## polycrystalline NiAl conductor line in the CsCl structure with a 1 nm nonconducting liner, trench twice as deep as wide, 295 K, diffuse walls, grain length a third of the conductor's width
PBEsol + a Boltzmann-Landauer line model results
remark: not checked against measurements; some of the line model's inputs missed their lab checks; the grain boundaries' resistance may not be converged; the grain boundaries' resistance may depend on the cell
R_line per unit length at trench CD = 12 nm: 1420 Ω/μm

## polycrystalline fcc Rh interconnect line with no liner, depth-to-width ratio 2, at 295 K, specularity p = 0, grain length equal to conductor width
PBEsol + a Boltzmann-Landauer line model results
remark: not checked against measurements; some of the line model's inputs missed their lab checks
R_line per unit length at trench CD = 8 nm: 961 Ω/μm
R_line per unit length at trench CD = 10 nm: 532 Ω/μm
R_line per unit length at trench CD = 15 nm: 187 Ω/μm
R_line per unit length at trench CD = 20 nm: 91.4 Ω/μm
R_line per unit length at trench CD = 50 nm: 10.7 Ω/μm

## a polycrystalline bcc Mo interconnect line with a 2 nm nonconducting liner, trench twice as deep as wide, 295 K, diffuse walls, grains as long as the conductor is wide
r²SCAN + a Boltzmann-Landauer line model results
remark: not checked against measurements; some of the line model's inputs missed their lab checks; the grain boundaries' resistance may not be converged
R_line per unit length at trench CD = 10 nm: 2550 Ω/μm
R_line per unit length at trench CD = 15 nm: 573 Ω/μm
R_line per unit length at trench CD = 20 nm: 227 Ω/μm
R_line per unit length at trench CD = 50 nm: 18.3 Ω/μm

## polycrystalline C54 TiSi2 interconnect line with a 1 nm nonconducting liner, depth-to-width ratio 2, at 295 K, specularity p = 0, grain length equal to conductor width
r²SCAN + a Boltzmann-Landauer line model results
remark: not checked against measurements; some of the line model's inputs missed their lab checks
R_line per unit length at trench CD = 8 nm: 6610 Ω/μm
R_line per unit length at trench CD = 10 nm: 3130 Ω/μm
R_line per unit length at trench CD = 15 nm: 890 Ω/μm
R_line per unit length at trench CD = 20 nm: 388 Ω/μm
R_line per unit length at trench CD = 50 nm: 35.8 Ω/μm
R_line per unit length at trench CD = 12 nm: 1750 Ω/μm

## polycrystalline fluorite NiSi2 interconnect line with no liner, depth-to-width ratio 2, at 295 K, specularity p = 0, grain length equal to conductor width
r²SCAN + a Boltzmann-Landauer line model results
remark: not checked against measurements; some of the line model's inputs missed their lab checks; the grain boundaries' resistance may not be converged
R_line per unit length at trench CD = 8 nm: 5790 Ω/μm
R_line per unit length at trench CD = 10 nm: 3080 Ω/μm
R_line per unit length at trench CD = 15 nm: 995 Ω/μm
R_line per unit length at trench CD = 20 nm: 455 Ω/μm
R_line per unit length at trench CD = 50 nm: 42.6 Ω/μm

## a polycrystalline CsCl-type IrAl interconnect line with a 1 nm nonconducting liner, trench twice as deep as wide, 295 K, diffuse walls, grains as long as the conductor is wide
LAK + a Boltzmann-Landauer line model results
remark: not checked against measurements; some of the line model's inputs missed their lab checks; the grain boundaries' resistance may not be converged
R_line per unit length at trench CD = 8 nm: 23000 Ω/μm
R_line per unit length at trench CD = 10 nm: 10300 Ω/μm
R_line per unit length at trench CD = 15 nm: 2630 Ω/μm
R_line per unit length at trench CD = 20 nm: 1040 Ω/μm
R_line per unit length at trench CD = 50 nm: 63.6 Ω/μm
R_line per unit length at trench CD = 12 nm: 5530 Ω/μm

## polycrystalline aluminum line, fcc, with a 1 nm non-conducting liner, trench twice as deep as wide, 295 K, diffuse walls, grain length three times the conductor's width
LAK + a Boltzmann-Landauer line model results
remark: not checked against measurements; some of the line model's inputs missed their lab checks
R_line per unit length at trench CD = 12 nm: 317 Ω/μm

## a polycrystalline C11b MoSi2 interconnect line with a 1 nm nonconducting liner, trench twice as deep as wide, 295 K, diffuse walls, grains as long as the conductor is wide
r²SCAN + a Boltzmann-Landauer line model results
remark: not checked against measurements; some of the line model's inputs missed their lab checks; the grain boundaries' resistance may depend on the cell; the grain boundaries' resistance may not be converged
R_line per unit length at trench CD = 8 nm: 66000 Ω/μm
R_line per unit length at trench CD = 10 nm: 29600 Ω/μm
R_line per unit length at trench CD = 15 nm: 7530 Ω/μm
R_line per unit length at trench CD = 20 nm: 2990 Ω/μm
R_line per unit length at trench CD = 50 nm: 186 Ω/μm
R_line per unit length at trench CD = 12 nm: 15800 Ω/μm

## polycrystalline L12 Al3Sc interconnect line with a 1 nm nonconducting liner, depth-to-width ratio 2, at 295 K, specularity p = 0, grain length equal to conductor width
r²SCAN + a Boltzmann-Landauer line model results
remark: not checked against measurements; some of the line model's inputs missed their lab checks; the grain boundaries' resistance may depend on the cell
R_line per unit length at trench CD = 8 nm: 5740 Ω/μm
R_line per unit length at trench CD = 10 nm: 2670 Ω/μm
R_line per unit length at trench CD = 15 nm: 727 Ω/μm
R_line per unit length at trench CD = 20 nm: 307 Ω/μm
R_line per unit length at trench CD = 50 nm: 24.9 Ω/μm
R_line per unit length at trench CD = 12 nm: 1470 Ω/μm

## a polycrystalline CsCl-type RuAl interconnect line with a 1 nm nonconducting liner, trench twice as deep as wide, 295 K, diffuse walls, no grain boundaries
PBEsol + a Boltzmann-Landauer line model results
remark: not checked against measurements; some of the line model's inputs missed their lab checks
R_line per unit length at trench CD = 12 nm: 449 Ω/μm

## polycrystalline fluorite CoSi2 interconnect line with a 1 nm nonconducting liner, trench twice as deep as wide, 295 K, diffuse walls, grain length a third of the conductor's width
r²SCAN + a Boltzmann-Landauer line model results
remark: not checked against measurements; some of the line model's inputs missed their lab checks; the grain boundaries' resistance may not be converged; a grain boundary is taken without spin, though a magnetic state lies lower; the grain boundaries' resistance may depend on the cell
R_line per unit length at trench CD = 12 nm: 3720 Ω/μm

## polycrystalline iridium line, fcc, with a 1 nm non-conducting liner, trench twice as deep as wide, 295 K, diffuse walls, grain length three times the conductor's width
PBEsol + a Boltzmann-Landauer line model results
remark: not checked against measurements; some of the line model's inputs missed their lab checks
R_line per unit length at trench CD = 12 nm: 379 Ω/μm